Computed values

- LiBiS<sub>2</sub> (lithium bismuth sulfide) (I4<sub>1</sub>/amd): HSE06 computed band gap 1.10 eV
- KMg<sub>2</sub>BiTe (potassium magnesium bismuth telluride) (Pnma): HSE06+D3 computed band gap 1.45 eV
- Zr<sub>3</sub>GaN (zirconium gallium nitride) (Cmcm): r2SCAN computed band gap 0.00 eV
- SrSmSbS<sub>4</sub> (Pnma): r2SCAN+rVV10 (remark: 4f levels left out) computed band gap 1.61 eV
- TeSe<sub>3</sub> (P3<sub>1</sub>21): G0W0 with spin-orbit coupling computed band gap 1.27 eV
- NaSr<sub>2</sub>Ti<sub>3</sub>ON<sub>5</sub> (P4/nmm): r2SCAN computed band gap 1.01 eV
- Ti4CuAu3 (Pmma): r2SCAN computed band gap 0.00 eV
- Ba2Sr2Cu2MgScO5TeSeF (P4/nmm): HSE06+D3 computed band gap 2.67 eV
- Pb5O8 (C2/m): r2SCAN computed band gap 1.34 eV
- BiHfTaO<sub>6</sub> (bismuth hafnium tantalum oxide) (P312): r2SCAN computed band gap 2.87 eV
- Mg6NbSb2N9 (C2/m): HSE06 computed band gap 2.77 eV
- Ba2Ge5Si3O18 (P-6): DD-r2SCANH with spin-orbit coupling computed band gap 7.25 eV